With harmonic transition-state theory on optB88-vdW//rev-vdW-DF2, we obtain for the reaction Si3H8* + Br* → SiH3SiH2SiH2* + HBr* on Si-terminated tetragonal WSi2(112) precovered with 6.4 Br per nm² (1.24 nm² cell) (remark: the same calculation in rev-vdW-DF2 missed its lab check on clean surfaces' barriers; the surface itself rearranges; the layer rearranges into a lower form than its reference; the layer has a lower arrangement that the search missed; the barrier may be too high, as the path starts above the reactants' lowest state; the layer rearranges into a higher form than its reference, and a lower one may exist) a log10 of the backward rate constant in s⁻¹ (300 °C, per site at unit coverages) of 5.3.
Calculations on O atom adsorbed on Ru(0001) at a F precoverage of 11.8 nm⁻² (1.02 nm² of surface per periodic cell) with r2SCAN+rVV10//rev-vdW-DF2 (remark: the same calculation in rev-vdW-DF2 missed its lab check on clean surfaces) yield a formation energy (against H2O(g) and H2(g)) of 0.47 eV and a change in adsorption energy from the clean surface (positive if weaker) of 1.19 eV.
Calculations on a surface Hf atom (bonded to 6 O, and to O of the adsorbate; 1.6 Å below the adsorbate-free surface's top heavy atom) beside reacted H2O (split into OH (on Hf) and H (on N)) on aminated monoclinic HfO2(001), with 3.8 bridging NH2 and 3.8 bridging OH per nm² (coverage 0.95 per nm²) with r2SCAN on r2SCAN+rVV10 geometries (remark: the surface is metastable, as it has a lower form; other products may be lower) yield a Bader charge of Hf (ground state) of 2.65 e and a Bader charge of Hf (with the core hole, counting its charge) of 2.79 e.
Calculations on a Cl atom (bonded to Sn, and to Ti of the surface; one of 4 alike) of intact adsorbed SnCl4 on clean TiN(100) (coverage 0.86 × 10¹⁴ cm⁻²) with r2SCAN ΔSCF on r2SCAN+rVV10 geometries (remark: its lab check passed, but had no case like this) yield a core-level Cl 2p3/2 binding energy (from the Fermi level, calibrated to one measured line) of 198.95 eV.
With ωB97M-V//r2SCAN+rVV10, we obtain for the reaction Zr* + 4 F* + 3 CH3COOH(g) → ZrF(CH3COO)3(g) + 3 HF(g) at the added Zr atom (originally bonded to 6 F) on β-ZrF4(100) with one extra ZrF4 unit (simulation cell with a 1.54 nm² cross-section parallel to the surface) (remark: r2SCAN+rVV10 missed its lab check on which materials etch) an overall reaction energy per atom removed of 2.22 eV.
Calculations on a freestanding Hf0.5Zr0.5O2 membrane with (011) faces and 8 cation layers, derived from the polar oIII polymorph (Pca2_1) (P ∥ c, alt. Hf/Zr planes, 1×2 cell, 1 O²⁻ per 75 Å² relocated from (−) face to (+) face) with one-shot HSE06 on r2SCAN+rVV10 orbitals and geometries (remark: not checked against measurements; the bare film is only metastable) yield an energy change from the bare film (per pair of charges put on the faces, negative if favorable) of -1.061 eV and a change in ionisation energy from the bare film (from the bulk band edge, mean of both faces) of 0.20 eV.
With r2SCAN+rVV10, we obtain for the band of the rock of NH2 bonded to Si (2 modes per cell) at the reacting site after the step N-H* + Si(nPr)Cl3 → N-Si(nPr)Cl2* + HCl on β-Si3N4(0001) with 6.0 NH2 and 6.0 NH per nm² (1.5 nm² cell) (remark: not checked against measurements; the product may have lower forms) an infrared intensity (per cell, field normal to the surface) of 11 km/mol.
With r2SCAN+rVV10, we obtain for the etch step (*N)(*O)2Si(NH2) + HF(g) + HF(g) → (*N)(*O)SiF(NH2) + *OH + HF(g) (HF breaking the Si-O back bond, with a second HF as the proton's relay) on a-Si2N2O slab carrying 1.7 NH2, 3.4 OH and 3.4 NH per nm² of surface (fourfold-coordinated Si, initially 1.63/1.64 Å from its O neighbors and 1.71/1.72 Å from its N neighbors, 1.63 Å bond dissociates, 1.18 nm² simulation cell) (remark: not checked against measurements; a better way to the gas may need less; its edge-sharing tetrahedra may be unusually reactive; one patch of a glass that a learned potential made; one site of one small amorphous model; the surface is metastable, as it has a lower form) a desorption energy of the gaseous product of 0.74 eV.